Calculated properties

Within ωB97M-V/SMD//B3LYP-D4 with no outer waters, [HfF2(OH)4]²⁻ in aqueous solution (six-coordinate octahedral, total spin 0) is found to have a lowest Hf–F Wiberg bond index of 0.54, a max. WBI(Hf–F) of 0.55, a minimum Hf–OH Wiberg bond order of 0.64 and a highest Wiberg bond index (WBI) between Hf and a hydroxide ligand of 0.67. [HfF5(H2O)2]- in aqueous media (pentagonal bipyramidal, S = 0) was studied in ωB97M-V/SMD//B3LYP-D4 with no outer waters, where its lowest Hf–F Wiberg bond index equals 0.54, its max. WBI(Hf–F) equals 0.61 and its Wiberg index of the hafnium–water bond equals 0.30.